Calculated properties

r²SCAN run on Ir2W (P2_1/m, monoclinic) finished: volume per atom = 14.6 Å^3/atom
r²SCAN0 run on RbZn7Pd7TaF48 (R3) finished: net magnetic moment μ = 0.00 μB/atom
r²SCANh run on Ti3B8O6N8 (P-3, trigonal) finished: formation energy per atom = -2.04 eV atom⁻¹
r²SCAN run on (111)-oriented Ga8Ba4Ge15 surface (I-42m, tetragonal) (remark: may be polar) finished: specific surface energy = 0.88 J/m2
r²SCAN run on Au3Sc3Sb4 (I-43d, cubic) finished: shear modulus G = 35 GPa, modulus of elasticity in tension = 93 GPa
r²SCAN+rVV10 run on Ga2ZnBeLi2As4 (P-4m2, tetragonal) finished: net magnetic moment μ = 0.00 μB/atom
r²SCAN+rVV10 run on Sc2CI2 (P-3m1, trigonal) finished: net magnetic moment μ = 0.00 μB/atom
HSE06 run on MgSe (P63/mmc) finished: calculated minimum direct energy gap = 3.51 eV, calculated electronic band gap E_g with SOC included = 2.73 eV [experimental value: MgSe (zinc blende, F-43m): band gap 4.05 eV (300 K)]
r²SCAN run on (21-1)-oriented Ti6BaO13 surface (P-1, triclinic) finished: specific surface energy = 0.87 J/m2
r²SCAN+rVV10 run on Be2PN3 (Imm2) finished: volume per atom = 7.7 Å^3/atom
HSE06 run on Ca3O(CO4) (Pnma) finished: calculated energy gap = 6.66 eV
r²SCAN+rVV10 run on SiTe (P2_1/c, monoclinic) finished: volume per atom = 28.9 Å^3/atom
r²SCAN+rVV10 run on Cs12O3Te2 (R-3m, rhombohedral) finished: formation energy per atom = -1.09 eV atom⁻¹
r²SCAN, against HSE06's band edges run on GaB26As27 (F-43m, cubic), H interstitial (H_i) finished: donor CTL below the CB minimum = 1.14 eV, acceptor transition level relative to the valence band maximum = 0.60 eV, ionisation energy of the defect's deepest level with respect to the closer band edge = 0.60 eV, ΔE_form(H_i, q = +1) at the VBM = 2.60 eV
r²SCAN run on (010)-oriented Al2Fe9B9 surface (Cmcm, orthorhombic) finished: specific surface energy = 2.22 J/m2
r²SCAN+rVV10, against HSE06's band edges run on CdAl2SiP4 (Pc), Ag on Cd's site finished: E_A − E_V for Ag = 0.23 eV, ionisation energy of the defect's deepest level with respect to the closer band edge = 0.23 eV
G0W0 from r²SCAN (with r²SCAN's spin-orbit coupling added) run on ordered AcAs0.5P0.5 (P6_3/mmc, hexagonal) finished: calculated smallest direct gap from G0W0 with spin-orbit coupling = 0.89 eV, calculated direct QP gap minus fundamental QP gap (G_0W_0, SOC included) = 0.34 eV
r²SCAN+rVV10 run on (0001)-oriented BiRu4Zr3 surface (R-3m, rhombohedral) finished: WF = 4.30 eV
HSE06 run on As2O5 (C2/c) finished: calculated minimum direct energy gap = 4.07 eV
r²SCAN+rVV10 run on Pr2SeS2 (Pnma, orthorhombic) finished: volume per atom = 25.1 Å^3/atom
r²SCAN run on CoLaGe (P4/nmm, tetragonal), spin-paired calculation finished: volumetric mass density = 7.25 g cm⁻³, cohesion energy = 4.72 eV atom⁻¹, electronic density of states at the Fermi level N(E_F) = 0.732 per eV per atom
PBEsol run on Th2La4Cs2Ge5Se7 (P1, triclinic) finished: volume per atom = 31.1 Å^3/atom
r²SCAN run on SrAg35 (P-6m2), (11-20) surface finished: WF = 3.93 eV
r²SCAN+rVV10 run on zinc-blende GaSb (F-43m), (110) surface finished: specific surface energy = 0.69 J/m2
r²SCAN run on HfCu6Ga4Al2 (Immm), (101) surface finished: r2SCAN molecular adsorption energy of NH3 = -1.37 eV
r²SCAN run on LiLaNdSbO6 (P-1) finished: volumetric mass density = 6.63 g cm⁻³, formation energy with respect to competing phases = -2 meV/atom
r²SCAN run on Mo4W2LiNa3Se8 (P-1, triclinic) finished: compression modulus = 46 GPa
r²SCAN run on IrY14Li2O14I7Br12 (P-1, triclinic) finished: formation energy with respect to competing phases = 44 meV/atom
r²SCAN+D4 run on SbO5As (P2_12_12_1, orthorhombic) finished: compression modulus = 66 GPa
r²SCAN run on α-Ta2C (P-3m1), interstitial Cu finished: binding energy of a single interstitial Cu atom = -4.15 eV, relaxation volume Ω_rel of an interstitial copper atom = 14.9 Å3, difference in total cell magnetic moment (with minus without one interstitial Cu atom) = 0.00 μB
r²SCAN run on (210)-oriented Pt3NiSi4 surface (Pmn2_1, orthorhombic), spin-paired calculation finished: WF = 4.95 eV
r²SCAN run on (111)-oriented Mn2Dy2O7 pyrochlore surface (remark: may be polar) finished: specific surface energy = 1.46 J/m2